Computed values

rhombohedral La<sub>2</sub>FeAlO<sub>6</sub> (space group #148), +1% isotropic strain within the (0001) plane by PBEsol → V/N 10.9 Å³/atom
orthorhombic BaGdSi<sub>4</sub> (space group #71), +1% isotropic strain within the (010) plane by PBEsol → V/N 22.0 Å³/atom